Calculated properties

hybrid DFT (HSE06) predicts that CuAlSSe (I2₁2₁2₁, no. 24) has a calculated widest gap near the Fermi level of 2.629 eV and a calculated gap between filled and empty levels of 2.629 eV.
DFT (r2SCAN) gives a Hf substitutional on Ti in TiNbAlC (P3̄m1, no. 164) (25% Hf doping) a density of states within about 0.4 eV of the Fermi level of 0.329 states/eV per atom.